{"formula": "rhombohedral ZnReF₆", "sg": "R3̄", "case": "(112̄0) face, 12.9 Å thick film", "xc": "r2SCAN meta-GGA", "ionization potential [eV]": 6.20}
{"formula": "triclinic CaGe₂O₅", "case": "Rh on the Ge site (site 1 of 3), on 1 of 8 sublattice sites", "xc": "r2SCAN meta-GGA", "remark": "doubtful", "calculated widest gap near the Fermi level [eV]": 1.483}
{"formula": "MnHfF6", "sg": "Fm-3m", "case": "neutral Hf interstitial, 32-atom cell", "xc": "HISS", "remark": "doubtful", "calculated widest gap near the Fermi level [eV]": 2.876}
{"formula": "MoNi3", "sg": "P63/mmc", "xc": "SevenNet-l3i5 (machine-learned potential)", "elastic constant C44 [GPa]": 42.93, "Poisson's ratio (Hill average)": 0.417, "longitudinal speed of sound in a polycrystal [km/s]": 5.431, "transverse speed of sound in a polycrystal [km/s]": 2.047, "elastic Debye temperature [K]": 303.0}
{"formula": "tetragonal KBH₄", "case": "(100) face, 11.6 Å thick film", "xc": "DFT-LDA", "remark": "doubtful: it includes the strain energy of another functional's geometry", "surface energy [J/m2]": 0.28}
{"formula": "rhombohedral V₂WTa₂C₅", "sg": "R3m", "case": "neutral antisite W on the Ta sublattice (site 1 of 2), 40-atom cell, chemical potentials of the pure elements", "xc": "DFT (PBEsol)", "remark": "doubtful: the cells may differ in a second way, such as a distortion that only some of them made, so their differences needn't come from the stated change", "formation energy [eV]": 1.46}
{"formula": "tetragonal LaRhNiSi₂", "sg": "I4̄m2", "case": "Cu on the Ni site, on 1 of 5 sublattice sites", "xc": "r2SCAN meta-GGA", "substitution energy [eV]": 0.54}
{"formula": "orthorhombic TiMn₇In", "sg": "Imm2", "xc": "r2SCAN meta-GGA", "remark": "doubtful", "calculated band gap [eV]": 0.00}
{"formula": "orthorhombic Ti₃MoC₃", "sg": "Cmcm", "case": "S on the C site (site 2 of 2), on 1 of 12 sublattice sites", "xc": "r2SCAN+SOC", "density of states within about 0.4 eV of the Fermi level [states/eV per atom]": 0.376}
{"formula": "monoclinic PdAu₂Sn₂", "sg": "C2/c", "case": "(001) face, 9.8 Å thick film", "xc": "HSE06 hybrid DFT", "remark": "doubtful", "density of states within about 0.2 eV of the Fermi level [states/eV per atom]": 0.389}
{"formula": "orthorhombic B₄P₃Sb", "sg": "Amm2", "case": "neutral P vacancy defect (site 1 of 2), 64-atom cell, chemical potentials of the pure elements", "xc": "SevenNet-l3i5+D3(BJ) (machine-learned potential)", "formation energy [eV]": 2.35}
{"formula": "M-type LuTaO₄", "case": "Li on the Ta site, on 1 of 4 sublattice sites", "xc": "HSE06 hybrid DFT", "lattice constant a [Å]": 6.936, "lattice constant b [Å]": 10.99, "lattice constant c [Å]": 4.965, "mean distance from the doped site to its 4 nearest neighbours [Å]": 2.045, "change in volume per atom [%]": 1.744}